First-principles data

DFT (PBEsol) gives a 4-atom Ni cluster on bare cubic TaN(100), distorted (lowest flat-lying form) (remark: a soft, vacancy-free slab, unlike the real crystal; the flat form isn't level) a closest Ni···Ni contact within the cluster of 2.31 angstrom, a shortest distance to a surface N atom of 1.82 angstrom, a Σq_Bader over the cluster atoms of -0.55 e, a net Hirshfeld spin moment of the cluster of 0.0 μB and a cluster adhesion energy referenced to the unrelaxed gas-phase cluster in its supported shape (positive means bound) of 9.07 eV.